First-principles data

GaNi6O8 (space group No. 225); r2SCAN; net magnetic moment 0.00 μB/atom
B12BeH12 (space group No. 12); HSEsol; net magnetic moment 0.00 μB/atom
GdBi17Te17Se18S (space group Cm); r2SCAN+rVV10; formation energy -0.35 eV/atom
B20 GeRu, (201) slab; r2SCAN; surface energy 1.87 J/m2
NbNF2 (space group P3121); PBEsol; theoretical band gap 2.18 eV
Ge7Ir2Pt (space group No. 139); r2SCAN; net magnetic moment 0.00 μB/atom
AsO5P (space group No. 15); HSE06; theoretical least direct gap 4.87 eV; theoretical band gap with spin-orbit coupling 4.87 eV
Ba7CaCu4Ir4O24 (space group P2); r2SCAN+U; shear modulus 54 GPa; Young's modulus 141 GPa